compound & case & functional & remark & result \\
\hline
a-In–Ga–Zn–O with cation ratio In:Ga:Zn = 3:1:1 & O atom (of a hydroxyl; neighbours In at 2.24 Å (which has 5 O), In at 2.33 Å (6 O), In at 2.37 Å (6 O), Zn at 2.49 Å (5 O); H at 0.972 Å; 0.97 Å from the defect) at interstitial H (charge +1; as a hydroxyl; nearest metals Zn at 2.5 Å, In at 2.7 Å, Zn at 2.7 Å, In at 2.8 Å and Zn at 2.8 Å), 1 eV broadening, energy scale calibrated to ZnO's measured peak & r²SCAN with half a core hole & such values missed their lab check; a learned potential made the glass & O K-edge XANES onset energy at σ = 0.25 Mb 533.62 eV; O K-edge XAS centroid (528–548 eV) 539.80 eV; O K-edge NEXAFS peak position (1st of 4) 535.7 eV; photon energy of O K-edge absorption peak 2 of 4 538.7 eV; O K-edge photoabsorption peak location (no. 3 of 4) 541.1 eV; O K-edge XANES peak energy (peak 4 of 4) 544.8 eV \\
amorphous In-Ga mixed oxide with a molar In-to-Ga ratio of 1:1 & O atom (neighbours Ga at 1.83 Å (which has 4 O), Ga at 1.83 Å (4 O), In at 2.27 Å (6 O)), defect-free, quenched sample 3, 1 eV broadening, energy scale calibrated to ZnO's measured peak & LAK with a full core hole on r²SCAN geometries & such values missed their lab check; a learned potential made the glass & O K-edge XANES onset energy at σ = 0.25 Mb 532.12 eV; O K-edge XAS centroid (528–548 eV) 538.63 eV; O K-edge NEXAFS peak position (1st of 3) 534.4 eV; photon energy of O K-edge absorption peak 2 of 3 537.2 eV; O K-edge photoabsorption peak location (no. 3 of 3) 540.0 eV \\
a-In–Ga–Zn–O with cation ratio In:Ga:Zn = 1:3:6 & O atom (neighbours Ga at 1.90 Å (which has 3 O), Ga at 1.90 Å (4 O), Zn at 2.01 Å (4 O); 2.37 Å from the defect) at an O vacancy (charge 0; the missing O was bonded to 1 Ga and 3 Zn; nearest metals Zn at 2.1 Å, Zn at 2.1 Å, Zn at 2.5 Å, Ga at 2.6 Å and Ga at 3.1 Å), 1 eV broadening, energy scale calibrated to ZnO's measured peak & r²SCAN with half a core hole & such values missed their lab check; a learned potential made the glass & O K-edge XANES onset energy at σ = 0.25 Mb 532.26 eV; O K-edge XAS centroid (528–548 eV) 538.75 eV; O K-edge NEXAFS peak position (1st of 2) 535.4 eV; photon energy of O K-edge absorption peak 2 of 2 543.6 eV \\
amorphous InGaZnO4 (cooled at 3 K/ps) & O atom (neighbours Ga at 1.86 Å (which has 4 O), Ga at 1.88 Å (4 O), Ga at 1.88 Å (4 O)), defect-free, quenched sample 3, 1 eV broadening, energy scale calibrated to ZnO's measured peak & r²SCAN with a full core hole & such values missed their lab check; a learned potential made the glass & O K-edge XANES onset energy at σ = 0.25 Mb 533.50 eV; O K-edge XAS centroid (528–548 eV) 538.75 eV; O K-edge NEXAFS peak position (1st of 2) 535.5 eV; photon energy of O K-edge absorption peak 2 of 2 537.6 eV \\
amorphous In-Zn mixed oxide with a molar In-to-Zn ratio of 1:1 & O atom (of those within 4 Å) whose 1s level changes most at an O vacancy (charge 0) & r²SCAN with half a core hole & such values missed their lab check; a learned potential made the glass; some sites may ionize in a larger cell; some sites aren't minima in HSE06; some sites include a lasting rearrangement of the glass & photon energy at which the O K-edge absorption cross-section rises to 0.25 Mb (mean of 15 sites, 1 eV broadening, calibrated on the experimental ZnO peak) 531.14 eV; O K-edge XANES onset energy (minimum across 15 sites, 0.25 Mb cross-section criterion, 1 eV broadening, energy scale aligned with the measured ZnO peak) 530.41 eV; oxygen K-edge X-ray absorption threshold, highest of 15 sites, taken where the cross section reaches 0.25 Mb with 1 eV broadening and calibration against the measured peak of ZnO 532.02 eV; 1σ width of the distribution of O K-edge absorption onset energies over 15 sites 0.42 eV; mean O K-edge onset energy of the 5 sites coordinated by 2 In and 2 Zn (at a cross section of 0.25 Mb, 1 eV broadening, aligned to the experimental ZnO peak) 531.06 eV; mean O K-edge onset energy of the 5 sites coordinated by 1 In and 3 Zn (at a cross section of 0.25 Mb, 1 eV broadening, aligned to the experimental ZnO peak) 531.51 eV \\
non-crystalline Ga₂O₃ & O atom (neighbours Ga at 1.83 Å (which has 5 O), Ga at 1.83 Å (5 O), Ga at 1.95 Å (5 O)), defect-free, quenched sample 1, 1 eV broadening, energy scale calibrated to ZnO's measured peak & r²SCAN with half a core hole & such values missed their lab check; a learned potential made the glass & O K-edge XANES onset energy at σ = 0.25 Mb 533.27 eV; O K-edge XAS centroid (528–548 eV) 539.84 eV; O K-edge NEXAFS peak position (1st of 4) 535.5 eV; photon energy of O K-edge absorption peak 2 of 4 537.1 eV; O K-edge photoabsorption peak location (no. 3 of 4) 540.3 eV; O K-edge XANES peak energy (peak 4 of 4) 545.3 eV \\
amorphous In2O3 & O atom (neighbours In at 2.06 Å (which has 5 O), In at 2.07 Å (6 O), In at 2.12 Å (6 O)), defect-free, quenched sample 4, 1 eV broadening, energy scale calibrated to ZnO's measured peak & r²SCAN with a full core hole & such values missed their lab check; a learned potential made the glass & O K-edge XANES onset energy at σ = 0.25 Mb 531.36 eV; O K-edge XAS centroid (528–548 eV) 538.14 eV; O K-edge NEXAFS peak position (1st of 3) 533.4 eV; photon energy of O K-edge absorption peak 2 of 3 538.1 eV; O K-edge photoabsorption peak location (no. 3 of 3) 545.1 eV \\
a-In–Ga–Zn–O with cation ratio In:Ga:Zn = 3:1:2 & O atom (neighbours Zn at 1.95 Å (which has 4 O), In at 2.03 Å (5 O), In at 2.09 Å (5 O)), defect-free, quenched sample 4, rearranged to a lower form, 1 eV broadening, energy scale calibrated to ZnO's measured peak & r²SCAN with half a core hole & such values missed their lab check; a learned potential made the glass & O K-edge XANES onset energy at σ = 0.25 Mb 531.00 eV; O K-edge XAS centroid (528–548 eV) 538.51 eV; O K-edge NEXAFS peak position (1st of 4) 533.0 eV; photon energy of O K-edge absorption peak 2 of 4 536.2 eV; O K-edge photoabsorption peak location (no. 3 of 4) 540.2 eV; O K-edge XANES peak energy (peak 4 of 4) 544.4 eV \\
a-In–Ga–Zn–O with cation ratio In:Ga:Zn = 1:1:2 & O atom (neighbours Ga at 1.89 Å (which has 4 O), Zn at 1.98 Å (4 O), In at 2.03 Å (4 O)), defect-free, quenched sample 4, 1 eV broadening, energy scale calibrated to ZnO's measured peak & r²SCAN with a full core hole & such values missed their lab check; a learned potential made the glass & O K-edge XANES onset energy at σ = 0.25 Mb 531.29 eV; O K-edge XAS centroid (528–548 eV) 538.49 eV; O K-edge NEXAFS peak position (1st of 2) 535.4 eV; photon energy of O K-edge absorption peak 2 of 2 546.7 eV \\
a-In–Ga–Zn–O with cation ratio In:Ga:Zn = 5:1:6 & O atom (neighbours Zn at 1.96 Å (which has 4 O), Zn at 1.99 Å (4 O), In at 2.05 Å (5 O); 3.53 Å from the defect) at an O vacancy (charge 0; the missing O was bonded to 2 In and 1 Ga; nearest metals Ga at 1.5 Å, In at 1.8 Å, Zn at 3.2 Å, In at 3.3 Å and Zn at 3.4 Å), 1 eV broadening, energy scale calibrated to ZnO's measured peak & r²SCAN with half a core hole & such values missed their lab check; a learned potential made the glass; includes a lasting rearrangement of the glass & O K-edge XANES onset energy at σ = 0.25 Mb 530.97 eV; O K-edge XAS centroid (528–548 eV) 538.39 eV; O K-edge NEXAFS peak position (1st of 5) 533.6 eV; photon energy of O K-edge absorption peak 2 of 5 535.9 eV; O K-edge photoabsorption peak location (no. 3 of 5) 539.7 eV; O K-edge XANES peak energy (peak 4 of 5) 542.3 eV \\
amorphous In-Ga-Zn oxide (In:Ga:Zn = 1:1:4) & O atom (neighbours Ga at 1.87 Å (which has 4 O), Zn at 2.04 Å (4 O), In at 2.18 Å (5 O), Zn at 2.23 Å (5 O)), defect-free, quenched sample 3, 1 eV broadening, energy scale calibrated to ZnO's measured peak & r²SCAN with half a core hole & such values missed their lab check; a learned potential made the glass & O K-edge XANES onset energy at σ = 0.25 Mb 532.13 eV; O K-edge XAS centroid (528–548 eV) 538.93 eV; O K-edge NEXAFS peak position (1st of 4) 534.2 eV; photon energy of O K-edge absorption peak 2 of 4 536.3 eV; O K-edge photoabsorption peak location (no. 3 of 4) 537.6 eV; O K-edge XANES peak energy (peak 4 of 4) 544.9 eV \\
amorphous In-Ga mixed oxide with a molar In-to-Ga ratio of 3:1 & O atom (neighbours In at 1.99 Å (which has 5 O), In at 2.06 Å (5 O), In at 2.17 Å (6 O)), defect-free, quenched sample 4, 1 eV broadening, energy scale calibrated to ZnO's measured peak & LAK with a full core hole on r²SCAN geometries & such values missed their lab check; a learned potential made the glass & O K-edge XANES onset energy at σ = 0.25 Mb 530.94 eV; O K-edge XAS centroid (528–548 eV) 538.36 eV; O K-edge NEXAFS peak position (1st of 2) 533.2 eV; photon energy of O K-edge absorption peak 2 of 2 538.7 eV \\
amorphous In-Ga-Zn oxide (In:Ga:Zn = 10:1:1) & O atom (neighbours Ga at 1.92 Å (which has 5 O), In at 2.05 Å (5 O), In at 2.13 Å (5 O)), defect-free, quenched sample 2, 1 eV broadening, energy scale calibrated to ZnO's measured peak & r²SCAN with a full core hole & such values missed their lab check; a learned potential made the glass & O K-edge XANES onset energy at σ = 0.25 Mb 531.54 eV; O K-edge XAS centroid (528–548 eV) 538.61 eV; O K-edge NEXAFS peak position (1st of 4) 534.1 eV; photon energy of O K-edge absorption peak 2 of 4 537.0 eV; O K-edge photoabsorption peak location (no. 3 of 4) 540.5 eV; O K-edge XANES peak energy (peak 4 of 4) 546.0 eV \\
a-In–Ga–Zn–O with cation ratio In:Ga:Zn = 5:1:3 & O atom (neighbours Zn at 1.97 Å (which has 4 O), Zn at 2.03 Å (4 O), In at 2.14 Å (5 O), In at 2.19 Å (5 O)), defect-free, quenched sample 3, 1 eV broadening, energy scale calibrated to ZnO's measured peak & r²SCAN with half a core hole & such values missed their lab check; a learned potential made the glass & O K-edge XANES onset energy at σ = 0.25 Mb 531.68 eV; O K-edge XAS centroid (528–548 eV) 538.70 eV; O K-edge NEXAFS peak position (1st of 3) 533.4 eV; photon energy of O K-edge absorption peak 2 of 3 539.3 eV; O K-edge photoabsorption peak location (no. 3 of 3) 545.5 eV \\
amorphous In-Zn mixed oxide with a molar In-to-Zn ratio of 1:3 & O atom (neighbours Zn at 1.93 Å (which has 4 O), Zn at 1.93 Å (4 O), Zn at 2.05 Å (4 O), In at 2.12 Å (6 O)), defect-free, quenched sample 4, 1 eV broadening, energy scale calibrated to ZnO's measured peak & r²SCAN with half a core hole & such values missed their lab check; a learned potential made the glass & O K-edge XANES onset energy at σ = 0.25 Mb 531.88 eV; O K-edge XAS centroid (528–548 eV) 539.03 eV; O K-edge NEXAFS peak position (1st of 3) 534.7 eV; photon energy of O K-edge absorption peak 2 of 3 538.1 eV; O K-edge photoabsorption peak location (no. 3 of 3) 545.4 eV \\
a-In–Ga–Zn–O with cation ratio In:Ga:Zn = 4:2:3 & O atom (of a hydroxyl; neighbours Zn at 1.97 Å (which has 4 O), In at 2.15 Å (5 O), Zn at 2.24 Å (4 O); H at 1.005 Å; 1.0 Å from the defect) at interstitial H (charge +1; as a hydroxyl; nearest metals Zn at 2.4 Å, In at 2.5 Å, Zn at 2.6 Å, In at 2.7 Å and Ga at 3.0 Å), 1 eV broadening, energy scale calibrated to ZnO's measured peak & LAK with a full core hole on r²SCAN geometries & such values missed their lab check; a learned potential made the glass & O K-edge XANES onset energy at σ = 0.25 Mb 533.35 eV; O K-edge XAS centroid (528–548 eV) 539.47 eV; O K-edge NEXAFS peak position (1st of 2) 538.3 eV; photon energy of O K-edge absorption peak 2 of 2 540.1 eV \\
a-In–Ga–Zn–O with cation ratio In:Ga:Zn = 2:1:1 & O atom (neighbours Ga at 1.92 Å (which has 5 O), In at 2.08 Å (6 O), In at 2.11 Å (6 O)), defect-free, quenched sample 4, 1 eV broadening, energy scale calibrated to ZnO's measured peak & r²SCAN with a full core hole & such values missed their lab check; a learned potential made the glass & O K-edge XANES onset energy at σ = 0.25 Mb 531.33 eV; O K-edge XAS centroid (528–548 eV) 538.78 eV; O K-edge NEXAFS peak position (1st of 3) 533.4 eV; photon energy of O K-edge absorption peak 2 of 3 538.6 eV; O K-edge photoabsorption peak location (no. 3 of 3) 544.8 eV \\
amorphous In-Ga-Zn oxide (In:Ga:Zn = 1:2:1) & O atom (neighbours Ga at 1.82 Å (which has 4 O), Ga at 1.96 Å (6 O), Zn at 1.97 Å (5 O)), defect-free, quenched sample 3, 1 eV broadening, energy scale calibrated to ZnO's measured peak & LAK with a full core hole on r²SCAN geometries & such values missed their lab check; a learned potential made the glass & O K-edge XANES onset energy at σ = 0.25 Mb 532.32 eV; O K-edge XAS centroid (528–548 eV) 538.59 eV; O K-edge NEXAFS peak position (1st of 3) 535.2 eV; photon energy of O K-edge absorption peak 2 of 3 538.1 eV; O K-edge photoabsorption peak location (no. 3 of 3) 543.1 eV \\
amorphous In-Ga-Zn oxide (In:Ga:Zn = 2:1:2) & O atom (neighbours Ga at 1.86 Å (which has 4 O), Ga at 2.04 Å (5 O), Zn at 2.12 Å (4 O), In at 2.24 Å (6 O)), defect-free, quenched sample 2, 1 eV broadening, energy scale calibrated to ZnO's measured peak & LAK with a full core hole on r²SCAN geometries & such values missed their lab check; a learned potential made the glass & O K-edge XANES onset energy at σ = 0.25 Mb 532.63 eV; O K-edge XAS centroid (528–548 eV) 538.69 eV; O K-edge NEXAFS peak position (1st of 2) 534.8 eV; photon energy of O K-edge absorption peak 2 of 2 541.9 eV \\
a-In–Ga–Zn–O with cation ratio In:Ga:Zn = 1:3:2 & mean spectrum of 32 random O atoms, defect-free, 1 eV broadening, energy scale calibrated to ZnO's measured peak & LAK with a full core hole on r²SCAN geometries & such values missed their lab check; a learned potential made the glass & O K-edge XANES onset energy at σ = 0.25 Mb 532.18 eV; O K-edge XAS centroid (528–548 eV) 538.64 eV; energy of the sole O K-edge XANES peak 534.7 eV \\